When a surface Al atom (bonded to 5 O; 2.4 Å below the adsorbate-free surface's top heavy atom) beside intact adsorbed HfCl4 on bare a-Al2O3 (surface concentration Γ = 0.90 nm⁻²) is calculated with PBEsol ΔSCF on r²SCAN+rVV10 geometries (remark: its lab check passed, but had no case like this; one small patch, and a learned potential made the glass; its calibration, in a metal, may not carry over; at best metastable, as a reacted form is lower), the core-level Al 2p3/2 binding energy (from the vacuum level of the adsorbate-free surface, calibrated to one measured line) is 80.07 eV.

When a surface Al atom (bonded to 3 N, and to Cl of the adsorbate; 1.8 Å below the adsorbate-free surface's top heavy atom) beside reacted AlCl3 (split into AlCl2 (on Al and F) and Cl (on Al)) on AlN(0001) with 75% F coverage relative to the top-layer Al sites (surface concentration Γ = 1.00 nm⁻²) is calculated with r²SCAN ΔSCF on r²SCAN+rVV10 geometries (remark: its lab check passed, but had no case like this; the slab has an unscreened polarization field; the slab's own field lowers the top's lines by roughly 0.55 eV against the substrate's; its calibration, in a metal, may not carry over; other products may be lower), the core-level Al 2p3/2 binding energy (from the vacuum level of the adsorbate-free surface, calibrated to one measured line) is 80.38 eV.

We ran r²SCAN ΔSCF on r²SCAN+rVV10 geometries on an Al atom (in C4H10AlO; bonded to O and C, and to 2 F of the surface) of reacted AlMe2(OiPr) (split into C4H10AlFO (with F from the slab, on F) and CH3 (on Si)) on β-Si3N4(0001) with 6.0 F and 6.0 NH per nm² (coverage 0.67 per nm²) (remark: its lab check passed, but had no case like this; its calibration, in a metal, may not carry over; other products may be lower) and found that its core-level Al 2p3/2 binding energy (from the vacuum level of the adsorbate-free surface, calibrated to one measured line) is 79.38 eV.

When a surface Al atom (bonded to 6 Al, and to C of the adsorbate; 0.6 Å above the adsorbate-free surface's top heavy atom) beside reacted InMe3 (split into C2H6In (on Al) and CH3 (on Al)) on bare Al(111) (coverage 0.91 per nm²) is calculated with PBEsol ΔSCF on r²SCAN+rVV10 geometries (remark: its lab check passed, but had no case like this; other products may be lower), the core-level Al 2p3/2 binding energy (from the Fermi level, calibrated to one measured line) is 72.61 eV and the core-level Al 2p3/2 binding-energy shift (relative to the substrate's own line) is -0.03 eV.

We ran RPBE ΔSCF on r²SCAN+rVV10 geometries on a surface Al atom (bonded to 6 Ni and 4 Al, and to Br of the adsorbate; 0.1 Å below the adsorbate-free surface's top heavy atom; one of 2 alike) beside reacted Br2 (split into 2 × Br (on Al and Ni)) on clean (110) surface of NiAl (surface concentration Γ = 1.08 nm⁻²) (remark: its lab check passed, but had no case like this; its calibration, in a metal, may not carry over; other products may be lower) and found that its core-level Al 2p3/2 binding energy (from the Fermi level, calibrated to one measured line) is 72.82 eV.

We ran PBEsol ΔSCF on r²SCAN+rVV10 geometries on an Al atom (bonded to Cl, and to O of the surface) of intact adsorbed AlCl on α-cristobalite SiO2(101) with 4.9 single silanols per nm² (coverage 0.61 per nm²) (remark: its lab check passed, but had no case like this; its calibration, in a metal, may not carry over; at best metastable, as a reacted form is lower) and found that its core-level Al 2p3/2 binding energy (from the vacuum level of the adsorbate-free surface, calibrated to one measured line) is 79.97 eV.

We ran RPBE ΔSCF on r²SCAN+rVV10 geometries on a surface Al atom (bonded to 6 Ru and 3 Al, and to F of the adsorbate; level with the adsorbate-free surface's top heavy atom; one of 3 alike) beside reacted SF4 (split into FS (on Ru), F (on Al) and 2 × F (on Al and Ru)) on clean (110) surface of RuAl (surface concentration Γ = 1.00 nm⁻²) (remark: its lab check passed, but had no case like this; its calibration, in a metal, may not carry over; other products may be lower) and found that its core-level Al 2p3/2 binding energy (from the Fermi level, calibrated to one measured line) is 72.64 eV.